ordered Sn0.5Ge0.5 (P3m1), under 1.5 GPa pressure / DFT-LDA / lowest optical-branch frequency at the BZ center (negative for an imaginary mode) 37.19 cm⁻¹